Mg3Zn4O7 (R3m), R3m order with 29% unlike pairs / PBEsol / calculated band gap 0.98 eV
MnTaSe2Te2 (P-6m2) / HSE03 (remark: not the ground state) / calculated band gap 0.00 eV
GeSi3O8 (P3), -0.8% axial strain in the [0001] direction / HSE06+D3(BJ) / calculated band gap 6.62 eV
Mg2CdZnO4 (C2/m), (100) in-plane biaxial strain of +2%, no out-of-plane cell relaxation / HSE06+D3(BJ)-ATM / calculated band gap 2.20 eV